Calculated properties

DFT-LDA run on InAlS₃ (space group C2/m) (remark: doubtful) finished: hole mass (harmonic mean over directions) = 1.236 m_e
r2SCAN+SOC run on YZrZn₄ (space group F4̄3m), neutral Va_Y, 24-atom cell, from the pure elements finished: defect formation energy = 1.84 eV
r²SCAN run on ordered Ta₀.₅Nb₀.₅N (space group P3̄m1), neutral Nᵢ, 36-atom cell, from the pure elements finished: defect formation energy = 2.80 eV
r²SCAN run on Y₂SiSe (space group R3̄m) finished: density of states within about 0.2 eV of the Fermi level = 0.170 states/eV per atom, mean Fermi velocity = 5.077 10⁵ m/s
MS1 run on Ca₄ZnO₅(100) (space group I4), 11.0 Å film finished: electron affinity = 1.27 eV
HSE run on Ba₂GeO₂S₂(010) (space group P2₁/m), 15.3 Å film finished: surface energy = 0.43 J/m²
r²SCAN run on Sc₂Pd (space group Fd3̄m), Hf_Sc (14-fold site), 1 in 16 finished: lattice constant a = 12.44 Å, change in volume per atom = -0.170 %
HSE run on Cs₂PtBi₂ (space group Cmcm) finished: calculated band gap = 0.96 eV